Calculations on Ba16Hf8S35 in P1 with r²SCAN+rVV10 yield a magnetization M of 0.0 μ_B/atom.
With HSE06 hybrid DFT, we obtain for RaB2O4 in R-3c a calculated smallest valence-to-conduction band separation at the same k-point of 5.87 eV.
Calculations on Mg2GeO4 in Fd-3m with G0W0 from r²SCAN (with r²SCAN's spin-orbit coupling added) yield a calculated lowest direct G₀W₀ quasiparticle gap including SOC of 6.56 eV and a lowest direct bandgap relative to the fundamental bandgap (one-shot GW with spin-orbit interaction) of 0.00 eV.
Calculations on V_Mg (q = 0) in InAgMg2 in P4/mmm with r2SCAN meta-GGA yield a M_tot(with vacancy) − M_tot(pristine) of 0.00 Bohr magnetons.
Calculations on Ga3Mg3N5 in R3m with the study of doping limits (r²SCAN, against HSE06's band edges) yield a p-type dopability limit above the valence band edge of 1.50 eV, an n-type doping limit below the conduction band minimum of 0.91 eV and a lesser of the p-type doping limit above E_V and the n-type doping limit below E_C of 0.91 eV.
Calculations on Ba2MgMoO6 in Fm-3m with r2SCAN meta-GGA yield a formation energy from the elements of -2.9 eV atom⁻¹.
With r2SCAN meta-GGA, we obtain for langbeinite-type Rb2Mg2S3O12 a magnetization M of 0.0 μ_B/atom.
With r2SCAN meta-GGA, we obtain for HfTi2Hg2C2 in R-3m a B_0 of 132 GPa.
With r2SCAN meta-GGA, we obtain for Mo2CoAs3 in Pnma an atomic volume of 15 A^3/atom.
Calculations on the CaSrN(0001) surface in R-3m (another cut of the same face) with r²SCAN+rVV10 yield an electron work function of 3.5 eV.
With r2SCAN meta-GGA, we obtain for W4Ti3C7 in R-3m a magnetization M of 0.0 μ_B/atom.
Calculations on KSm2AsS2 in P-3m1 with r²SCAN+rVV10 yield a D_calc of 4.99 g/cm^3 and an energy relative to competing phases of 10 meV/atom.